Computed values

Q: What does r2SCAN+rVV10 on rescaled r2SCAN geometries give for H bound to the Ti vacancy in hexagonal pentatitanium trisilicide in #193 (minimum-energy V_Ti site, H neighbors: 5 Ti) (remark: not checked against measurements; includes the vacancy's move to another kind of site; a site further from the vacancy may bind it more)?
A: The ZPE-uncorrected E_bind(H_i–vacancy) with attraction taken as positive is -0.48 eV and the H–vacancy binding energy (relative to interstitial H, positive for attraction, with r2SCAN ZPE correction) is -0.50 eV.

Task: estimate the r²SCAN result for H bound to the Co vacancy in cubic cobalt monosilicide in #198 (H with 2 Co and 1 Si neighbors) (remark: not checked against measurements).
Answer: ZPE-uncorrected E_bind(H_i–vacancy) with attraction taken as positive 0.23 eV and E_bind(H_i–vacancy) incl. ZPE (attraction positive) 0.26 eV

Q: What does r2SCAN+rVV10 on rescaled r2SCAN geometries give for H bound to the Si vacancy in hexagonal niobium disilicide in #180 (H with 1 Si and 1 Nb neighbors) (remark: not checked against measurements)?
A: The ZPE-uncorrected E_bind(H_i–vacancy) with attraction taken as positive is 0.89 eV and the H–vacancy binding energy (relative to interstitial H, positive for attraction, with r2SCAN ZPE correction) is 0.90 eV.

Task: estimate the r2SCAN+rVV10 on rescaled r2SCAN geometries result for H bound to the Si vacancy in hexagonal tantalum disilicide in #180 (H with 2 Ta and 2 Si neighbors) (remark: not checked against measurements).
Answer: ZPE-uncorrected E_bind(H_i–vacancy) with attraction taken as positive 0.99 eV and H–vacancy binding energy (relative to interstitial H, positive for attraction, with r2SCAN ZPE correction) 1.02 eV